clean (10-10) surface of AlN, surface N atom (bonded to 3 Al, and to Ti of the adsorbate; level with the adsorbate-free surface's top heavy atom; one of 2 alike) beside intact adsorbed TiCl4, coverage 1.08 per nm² by r2SCAN ΔSCF on r2SCAN+rVV10 geometries (remark: its lab check passed, but had no case like this; partly dissociated, with a bond stretched by over 18%) -> core-level N 1s binding energy (from the vacuum level of the adsorbate-free surface, calibrated to one measured line) 401.49 eV, core-level N 1s binding-energy shift (relative to the substrate's own line) 0.39 eV, initial-state part of the N 1s shift (relative to the substrate's own line) 0.77 eV, final-state (screening) part of the N 1s shift (relative to the substrate's own line) -0.38 eV
clean β-Si3N4(10-10) slab, surface N atom (bonded to 2 Si, and to Hf of the adsorbate; level with the adsorbate-free surface's top heavy atom; one of 2 alike) beside reacted HfCl4 (split into Cl2Hf (on N and Si) and 2 × Cl (on Si)), coverage 0.76 per nm² by HSE06 ΔSCF on r2SCAN+rVV10 geometries (remark: its lab check passed, but had no case like this; other products may be lower) -> core-level N 1s binding energy (from the vacuum level of the adsorbate-free surface, calibrated to one measured line) 403.21 eV, core-level N 1s binding-energy shift (relative to the substrate's own line) -0.38 eV
clean (110) surface of NiAl, N atom (bonded to 2 C and Si) of intact adsorbed SiH(NMe2)3, coverage 1.08 per nm² by RPBE ΔSCF on r2SCAN+rVV10 geometries (remark: its lab check passed, but had no case like this; at best metastable, as a reacted form is lower; the hole is probably overscreened in this small cell; a charge-transfer final state, so the main line may lie higher) -> core-level N 1s binding energy (from the Fermi level, calibrated to one measured line) 400.05 eV
TiN(001)/a-HfO2/TiN(001) stack, N atom (bonded to 6 Ti at 1.97 to 2.46 Å; 2.1 Å from the defect's centre; 4.0 Å into the electrode from the electrode's outer plane) at interstitial O (3.2 Å into the electrode from the electrode's outer plane) in a stack by PBEsol ΔSCF on r2SCAN geometries (remark: atoms' shifts narrowly missed their lab check; one small model of the interface; the stack has a lower, rebuilt form) -> core-level N 1s binding energy (from the Fermi level, calibrated to one measured line) 396.66 eV, core-level N 1s binding-energy shift (relative to the mean line inside the electrode without the defect) -0.70 eV, initial-state part of the N 1s shift (relative to the mean line inside the electrode without the defect) -0.44 eV, final-state (screening) part of the N 1s shift (relative to the mean line inside the electrode without the defect) -0.26 eV
amorphous Al2O3 between Mo(110) electrodes with 6.2 more O per nm², added N atom (bonded to 1 Al at 1.87 Å and 3 Mo at 2.01 to 2.11 Å; 1.3 Å outside the electrode's outer plane) at interstitial N (1.3 Å outside the electrode's outer plane) in a stack by r2SCAN ΔSCF (remark: atoms' shifts narrowly missed their lab check; one small model of the interface; the stack has a lower, rebuilt form; includes a wider rearrangement of the stack; the oxide's binding energies are probably too high) -> core-level N 1s binding energy (from the Fermi level, calibrated to one measured line) 396.46 eV
amorphous SiO2 with 4.1 F per nm², N atom (bonded to 2 C, and to Si of the surface) of intact adsorbed imidazole, coverage 0.69 per nm² by r2SCAN ΔSCF on r2SCAN+rVV10 geometries (remark: its lab check passed, but had no case like this; one small patch, and a learned potential made the glass; the surface is metastable, as it has a lower form) -> core-level N 1s binding energy (from the vacuum level of the adsorbate-free surface, calibrated to one measured line) 406.70 eV
hydroxylated (-111) surface of monoclinic HfO2 with 2.3 terminal and 2.3 bridging OH groups per nm², N atom (bonded to 2 C and Hf) of intact adsorbed Hf(NEtMe)4, coverage 0.76 per nm² by HSE06 ΔSCF on r2SCAN+rVV10 geometries (remark: its lab check passed, but had no case like this) -> core-level N 1s binding energy (from the vacuum level of the adsorbate-free surface, calibrated to one measured line) 402.34 eV
SiO2 on (1-100)-oriented GaN, mean line of the regular N atoms inside the GaN in a stack by PBEsol ΔSCF on HSE06 geometries (remark: one small model of the interface) -> core-level N 1s binding energy (from the valence band maximum of GaN, calibrated to one measured line) 396.25 eV
clean (100) surface of TiN, surface N atom (bonded to 5 Ti, and to Si of the adsorbate; 0.1 Å above the adsorbate-free surface's top heavy atom) beside intact adsorbed SiH2Cl2, coverage 0.86 per nm² by RPBE ΔSCF on r2SCAN+rVV10 geometries (remark: its lab check passed, but had no case like this; at best metastable, as a reacted form is lower) -> core-level N 1s binding energy (from the Fermi level, calibrated to one measured line) 397.54 eV, core-level N 1s binding-energy shift (relative to the substrate's own line) 0.32 eV
CoSi2(111) (bare, Si-Co-Si termination), N atom (bonded to 2 C and Ta; N-C 1.46 Å, N-Ta 2.04 Å; one of 3 alike) of intact adsorbed Ta(NMe2)5, coverage 0.91 per nm² by RPBE ΔSCF on r2SCAN+rVV10 geometries (remark: its lab check passed, but had no case like this; at best metastable, as a reacted form is lower; the hole is probably overscreened in this small cell) -> core-level N 1s binding energy (from the Fermi level, calibrated to one measured line) 398.20 eV
TiN(001)/a-ZrO2/TiN(001) stack, N atom (bonded to 5 Ti at 2.13 to 2.21 Å and 1 Zr at 2.25 Å; in the electrode's outer plane) in a stack by LAK ΔSCF on r2SCAN geometries (remark: atoms' shifts narrowly missed their lab check; one small model of the interface; the stack has a lower, rebuilt form) -> core-level N 1s binding energy (from the Fermi level, calibrated to one measured line) 397.06 eV, core-level N 1s binding-energy shift (relative to the mean line inside the electrode) -0.03 eV
OH/H-terminated GaAs(110) (one OH on each top-layer Ga, one H on each top-layer As), N atom (in C6H18HfN3; bonded to 2 C and Hf; accepting an H bond from O; one of 3 alike) of the adsorbed product of the step O-H* + Hf(NMe2)4 → O-Hf(NMe2)3* + HNMe2, coverage 0.74 per nm² by PBEsol ΔSCF on r2SCAN+rVV10 geometries (remark: its lab check passed, but had no case like this; the surface is metastable, as it has a lower form; the product may have lower forms) -> core-level N 1s binding energy (from the vacuum level of the adsorbate-free surface, calibrated to one measured line) 402.55 eV